vacancy on an O site near the interface of SiO2 with polar-face 4H-SiC (structure model 3), a-SiO2, 3.8 Å from interface 1 with the Si-terminated (0001) face of 4H-SiC, 2-Si-bonded site by HSE06 (remark: one site in one model) → net spin moment (charge state 0) 0.00 μB, shortest distance across the vacancy, Si-Si (charge state 0) 2.50 Å